Simulation summary

SrTaNO<sub>2</sub>(0 1 0) surface (space group Pmc2<sub>1</sub>), 5.7 Å thin film by PBEsol → surface energy 1.25 J/m2
rock-salt yttrium antimonide(0 0 1) surface, 6.1 Å thin film by SevenNet-0 (machine-learned potential) → surface energy 0.49 J/m2